First-principles data

With r2SCAN, we obtain for a (114) slab of Au4La3Ge4 (Immm, orthorhombic) (remark: on (114), nearest to Au and Ge) a r2SCAN E_act for surface dissociation of H2 (gas-phase initial state) of 0.01 eV, an E_a(H2* dissociation, r2SCAN) of 0.16 eV, a H2 dissociation TS energy (r2SCAN) of 0.01 eV and an E_ads(dissociated H2, adjacent fragments, r2SCAN) of -0.28 eV. Calculations on the (0001) surface of Ni4Al3Si5 (R3m) with r2SCAN yield a r2SCAN E_act for surface dissociation of H2 (gas-phase initial state) of 0.14 eV, a H2 dissociation TS energy (r2SCAN) of 0.14 eV and an E_ads(dissociated H2, adjacent fragments, r2SCAN) of -0.82 eV. Calculations on a (121) slab of Cu4Nd3Ge4 (Immm, orthorhombic) with r2SCAN (remark: on (121), nearest to Cu) yield a r2SCAN E_act for surface dissociation of H2 (gas-phase initial state) of 0.05 eV, an E_a(H2* dissociation, r2SCAN) of 0.22 eV and a H2 dissociation TS energy (r2SCAN) of 0.05 eV.